crystal	theory	remark	terrace site-to-site jump frequency per path at 25 °C [s⁻¹]	terrace site-to-site jump frequency per path at 100 °C [s⁻¹]	terrace site-to-site jump frequency per path at 250 °C [s⁻¹]	terrace site-to-site jump frequency per path at 400 °C [s⁻¹]
Sb monomer at an A step (square microfacet) on Al(111)	transition-state theory on PBEsol with r²SCAN+rVV10's prefactor	the same calculation in r2SCAN+rVV10 missed its lab check on barriers	1.2e+09	5.6e+09	3e+10	7.8e+10